Crystal  Space group  System  Theory  Remark  Result
clean Mo(110)  -  reaction MoO2(acac)2 → C10H13MoO6* + H* (by C-H scission; MoO2(acac)2 = bis(acetylacetonato)dioxomolybdenum) at a full inhibitor layer of bis(dimethylamino)dimethylsilane (bound by SiMe2(NMe2)2 → SiC6H17N2* + ½ H2; 2.0 per nm²), 1.54 nm² cell  r2SCAN+rVV10  not checked against measurements; the adsorbed precursor is ionized, so this holds only at about one per cell; the inhibitors move aside, over an unknown barrier  activation barrier (from the adsorbed state) 1.04 eV
TiN  Fm-3m  under a constant hydrostatic pressure of 4 GPa, in shear on (110) along [1-10], other stresses relaxed, stress and strain counted from the hydrostatic state  r2SCAN meta-GGA  -  stiffness of the softest long-wavelength acoustic wave (at 10.5% shear strain) 128.0 GPa
SiH2(NHtBu)2 adsorbed on bare Si(100), with buckled dimers (p(2×2))  -  coverage 0.42 per nm², reacted: split into SiC8H21N2 (on Si) and H (on Si), 1 Si-H bond opened  ωB97M-V//r2SCAN+rVV10  the same calculation in r2SCAN+rVV10 missed its lab check; other products may be lower  reactive adsorption energy from the gas (negative if exothermic) -3.66 eV
the reaction SiH3Cl* → SiH3* + Cl* on Si-terminated C54-TiSi2(111) precovered with 10.3 Cl per nm²  -  1.36 nm² cell  harmonic transition-state theory on RPBE//rev-vdW-DF2  the layer has a lower arrangement that the search missed; the barrier may be too high, as the path starts above the reactants' lowest state; the surface itself rearranges; counts from the reactant's rearranged layer; the top may be too high, as its layer is in a higher form than the reactant's; may include a further rebuilding of the surface  log10 of the reaction probability per collision from the gas (300 °C, if the layer doesn't block it) -34.9
Ge  Fd-3m  in tension along [210], other stresses relaxed  r2SCAN meta-GGA  -  distance between the Ge-Ge neighbours that the load stretches most (at 12.5% tensile strain) 2.582 Å; distance between the Ge-Ge neighbours that the load stretches most (at 15% tensile strain) 2.609 Å; distance between the Ge-Ge neighbours that the load stretches most (at 17.5% tensile strain) 2.638 Å; distance between the Ge-Ge neighbours that the load stretches most (at 20% tensile strain) 2.659 Å; distance between the Ge-Ge neighbours that the load stretches most (at 22.5% tensile strain) 2.679 Å; distance between the Ge-Ge neighbours that the load stretches most (at 25% tensile strain) 2.695 Å
amorphous Al2O3 with 7.2 OH per nm²  -  reaction SiH4 → SiH3* + H*, 1.11 nm² cell, gas at 10 Pa  transition-state theory on r2SCAN+rVV10  this method missed its lab check on sticking probabilities; includes a surface proton's move; one patch of a glass that a learned potential made; the slab has a lower form; with estimated vibrations  log10 of the prefactor of the reaction from the adsorbed state in s⁻¹ (250 °C) 10.5; log10 of the rate constant of the reaction from the adsorbed state in s⁻¹ (250 °C) 1.3
the reaction C2* → 2 C* on Si-terminated HfSi(210) (axes b < c < a)  -  -  harmonic transition-state theory on optB88-vdW//rev-vdW-DF2  the same calculation in rev-vdW-DF2 missed its lab check on barriers; the surface itself rearranges; the saddle has no imaginary mode on a rigid slab; a lower minimum than the products' lies just after the saddle  log10 of the backward rate constant in s⁻¹ (300 °C, per site at unit coverages) 10.1
originally pristine wurtzite-type ZnO(10-10) surface carrying 4.5 H adatoms per nm²  -  removal of one surface atom as H2O(g), 1.34 nm² cell  rev-vdW-DF2//r2SCAN+rVV10  not checked against measurements; an upper bound  removal energy (at the easiest site found, with any ligands taken from the surface) 1.24 eV
wurtzite GaN  P6_3mc  Ga antisite on the N site (Ga_N), charge +2, spin 1, about C3v symmetry  r2SCAN on HSE06 geometries  -  net spin on all the Ga atoms 1.28 electrons; net spin on all the N atoms 0.72 electrons
a-InGaO (In:Ga = 2:1)  -  In atom (bonded to 6 O; 3.77 Å from the defect) at an O vacancy (charge +2; the missing O was bonded to 2 In and 1 Ga; nearest metals Ga at 1.8 Å, In at 2.5 Å, In at 2.6 Å, In at 2.9 Å and In at 3.4 Å)  r2SCAN meta-GGA  not checked against measurements; a learned potential made the glass; includes a lasting rearrangement of the glass; without the cell's charged background, about 0.2 eV higher per unit of positive charge; with the core hole its sign may differ  initial-state In 1s binding-energy shift (relative to its element's mean in the defect-free film) 0.09 eV; initial-state In 1s binding-energy shift (relative to the same atom without the defect) -0.06 eV
amorphous 1:4:1 indium-gallium-zinc oxide  -  O atom (bonded to 1 In and 2 Ga; 2.69 Å from the defect) at an O vacancy holding one H (charge +1; as H on metal; the missing O was bonded to 1 In and 2 Ga; nearest metals Ga at 1.7 Å, Ga at 1.9 Å, In at 2.2 Å, Ga at 3.4 Å and In at 3.4 Å)  HSE06 on r2SCAN geometries  such values missed their lab check; a learned potential made the glass  quadrupole coupling C_Q of ¹⁷O 5.05 MHz
an O vacancy with added H near the interface of amorphous SiO2 on amorphous InGaZnO4 (model 2)  -  1.8 Å into the amorphous SiO2 from interface 2  HSE06 hybrid DFT  one site in one model; the passivant doesn't stay bonded at the defect; its depth differs with its charge  net spin moment (charge state +3) 0.00 μB; length of the H atom's shortest bond, to O (charge state +3) 0.978 Å; intrinsic atomic orbital (IAO) charge of the H atom (charge state +3) 0.40 e
clean Ru(0001)  -  Cl atom (in BCl2; bonded to B, and to Ru of the surface; one of 2 alike) of reacted BCl3 (split into BCl2 (on Ru) and Cl (on Ru)), coverage 0.99 per nm²  RPBE ΔSCF on r2SCAN+rVV10 geometries  its lab check passed, but had no case like this; other products may be lower  core-level Cl 2p3/2 binding energy (from the Fermi level, calibrated to one measured line) 199.15 eV
wurtzite AlN  P6_3mc  Pd at the Al position (Pd_Al), in its lowest form at each charge  r2SCAN meta-GGA  not checked against measurements  lowest principal value of the elastic dipole (positive if it expands the crystal) (charge 0) 9.1 eV; middle principal value of the elastic dipole (positive if it expands the crystal) (charge 0) 9.1 eV; highest principal value of the elastic dipole (positive if it expands the crystal) (charge 0) 10.0 eV
single Ti atom on free-standing graphene with a six-atom vacancy (one ring removed) whose 6 edge atoms are each terminated by one H  -  where it lands  r2SCAN+rVV10  this method missed its lab check  distance from the sheet's mid-plane 1.73 Å
HfO2/SiO2 on Si0.75Ge0.25(001) strained to Si  -  Ge atom (bonded to 4 Si at 2.36 to 2.42 Å; 1.7 Å into the Si0.75Ge0.25 from the Si0.75Ge0.25/SiO2 interface at the channel's lower face) in a stack  r2SCAN ΔSCF on HSE06 geometries  atoms' shifts narrowly missed their lab check; one small model of the interface; the alloy is an ordered stand-in  core-level Ge 2p binding-energy shift (relative to the mean line inside the Si0.75Ge0.25) 0.01 eV
thermal ALD of RuAl on Al-terminated RuAl(100) from Ru(dmbd)(CO)3, then Al(CH3)2Cl, then H2  -  doses: 10 Pa for 2 s then 100 Pa for 10 s then 100 Pa for 10 s, with 5 s purges, dmbd: 2,3-dimethylbutadiene  a mean-field microkinetic model on RPBE//rev-vdW-DF2 (worse than guessing on published processes)  this model missed its lab check; growth from the precursor alone may be false; the model has no sink for the precursor's carbon, so any that stays limits growth; the cycles deposit an excess of the co-reactant's metal; the co-reactant alone keeps depositing its own metal  net Al growth per cycle (300 °C) 2.5 atoms/nm²; net Ru growth per cycle (300 °C) 0.00 atoms/nm²; net Al growth per cycle (400 °C) 96 atoms/nm²; net Ru growth per cycle (400 °C) 0.00 atoms/nm²
amorphous 3:1:2 indium-gallium-zinc oxide  -  Zn atom (bonded to 4 O; 3.65 Å from the defect) at an O vacancy (charge +2; the missing O was bonded to 3 In and 1 Ga; nearest metals Ga at 2.2 Å, In at 2.3 Å, In at 2.4 Å, In at 2.5 Å and Zn at 3.2 Å)  r2SCAN meta-GGA  not checked against measurements; a learned potential made the glass; without the cell's charged background, about 0.2 eV higher per unit of positive charge; with the core hole its sign may differ  initial-state Zn 1s binding-energy shift (relative to its element's mean in the defect-free film) 0.53 eV; initial-state Zn 1s binding-energy shift (relative to the same atom without the defect) 0.18 eV
GaAl7N8  Cm  Ru at the Al position (Ru_Al), an ordered alloy, on the 4b site with 4 N neighbours at a mean 1.89 Å, in the growth that favours it most, with chemical potentials relative to the elements of -0.79 eV for Ru and -2.23 eV for Al  r2SCAN with HSE06 band edges  not checked against measurements  formation energy with Fermi level at valence band top (charge +2) 1.48 eV; formation energy with Fermi level at valence band top (charge +1) 2.52 eV; formation energy with Fermi level at valence band top (charge 0) 5.40 eV; formation energy with Fermi level at valence band top (charge -1) 8.99 eV; formation energy with Fermi level at valence band top (charge -2) 13.42 eV; formation energy with Fermi level in mid gap 5.14 eV
gaseous BMeBr  -  name: bromo(methyl)boron  ωB97X-D3(BJ)  -  Hirshfeld charge on the B atom 0.08 e; Hirshfeld charge on the methyl ligand -0.03 e; Hirshfeld charge on the Br atom -0.05 e; Hirshfeld spin population on the B atom 0.74; Hirshfeld spin population on the methyl ligand 0.12; Hirshfeld spin population on the Br atom 0.14
Br2* -> 2 Br* on Al-terminated Al3Ti(110)  -  -  harmonic transition-state theory on RPBE//rev-vdW-DF2  no saddle, as the path falls straight to the products; a reactant or product has no intact minimum  log10 of the backward rate constant in s⁻¹ (300 °C, per site at unit coverages) -5.9
a-Si3N4 with 4.3 NH2/nm² and 4.3 NH/nm²  -  bis(acetylacetonato)dioxomolybdenum adsorbed on a full inhibitor layer of acetic acid (bound by AcOH + NH2* → C2H3O2* + NH3; 4.3 per nm²), 1.16 nm² cell  transition-state theory on ωB97M-V//r2SCAN+rVV10  not checked against measurements; one patch of a glass that a learned potential made; the slab has a lower form; with estimated vibrations  Arrhenius activation energy of molecular desorption (250 °C) 1.00 eV; log10 of the rate constant of molecular desorption in s⁻¹ (150 °C) 6.7; log10 of the rate constant of molecular desorption in s⁻¹ (250 °C) 9.0; log10 of the rate constant of molecular desorption in s⁻¹ (350 °C) 10.5
the gas-phase reaction C6H5NH2 + cyclo[OSiH2OSiH2OSiH2OSiH2] → C6H5NHSiH2OSiH2OSiH2OSiH2OH  -  second reactant: a molecular model of a siloxane ring of four Si; surface modeled: silica  ωB97M-V//ωB97X-D3(BJ)  -  Eckart tunneling factor at the highest transition state (100 °C) 1; Eckart tunneling factor at the highest transition state (200 °C) 1; Eckart tunneling factor at the highest transition state (300 °C) 1; Eckart tunneling factor at the highest transition state (400 °C) 1
amorphous In-Zn oxide (In:Zn = 1:5)  -  Zn atom (bonded to 5 O; 3.31 Å from the defect) at interstitial H (charge -1; as H on metal; nearest metals Zn at 1.6 Å, Zn at 1.7 Å, Zn at 2.4 Å, Zn at 2.6 Å and Zn at 3.1 Å)  r2SCAN meta-GGA  not checked against measurements; a learned potential made the glass; usually not the lowest form at this charge; without the cell's charged background, about 0.2 eV higher per unit of positive charge; with the core hole its sign may differ  initial-state Zn 1s binding-energy shift (relative to its element's mean in the defect-free film) -0.01 eV; initial-state Zn 1s binding-energy shift (relative to the same atom without the defect) 0.00 eV